DFT results

Formula  Symmetry  Functional  net magnetization [μ_B/atom]
AmTe  Fm-3m  r2SCAN+rVV10  3.50
C14 Be₂V  -  DFT (PBE)  0.00